First-principles data

Crystal & Symmetry & System & Theory & Remark & Result \\
\hline
ordered Mg$_{0.5}$Zn$_{0.5}$O & #26 & Pb$_{Zn}$, alloy with an ordered atomic arrangement & r2SCAN & - & unpaired electron number in the q = +2 state 0.0; unpaired electron number in the q = +1 state 1; unpaired electron number in the q = 0 state 0.0; local magnetic moment on the Pb atom in charge state +1, within its PAW sphere 0.16 μB \\
cristobalite-like GeSe2 & I-42d & interstitial Pt & r2SCAN+rVV10 & the spin is unsure; a lower state may be missing & unpaired electron number in the q = +2 state 0.0; unpaired electron number in the q = +1 state 1; unpaired electron number in the q = 0 state 0.0; unpaired electron number in the q = -2 state 0.0; local magnetic moment on the Pt atom in charge state +1, within its PAW sphere 0.47 μB \\
HfO$_2$ & #29 & Ir$_{Hf}$ & r2SCAN & the spin is unsure & unpaired electron number in the q = -5 state 0.0 \\
ordered In$_{0.75}$Al$_{0.25}$As & #215 & Pd$_{Al}$, alloy with an ordered atomic arrangement & r2SCAN+rVV10 & the spin is unsure & unpaired electron number in the q = +2 state 1; local magnetic moment on the Pd atom in charge state +2, within its PAW sphere 0.20 μB \\
ZrSiO4 & I41/amd & Mo on Si's site & r2SCAN & the spin is unsure & unpaired electron number in the q = +2 state 0.0; unpaired electron number in the q = +1 state 1; unpaired electron number in the q = 0 state 2; unpaired electron number in the q = -1 state 3; unpaired electron number in the q = -3 state 1; unpaired electron number in the q = -4 state 0.0 \\
cubic La$_2$O$_3$ & - & Si$_{O}$ & r2SCAN & - & unpaired electron number in the q = -2 state 0.0 \\
ZrPbO$_3$ & #55 & Cr$_{Pb}$, site 4g, CN = 4 (O), d$_{avg}$ = 2.50 Å & r2SCAN & - & unpaired electron number in the q = +4 state 0.0; unpaired electron number in the q = +3 state 1; unpaired electron number in the q = +1 state 3; unpaired electron number in the q = 0 state 4; unpaired electron number in the q = -2 state 4; local magnetic moment on the Cr atom in charge state +3, within its PAW sphere 1.05 μB \\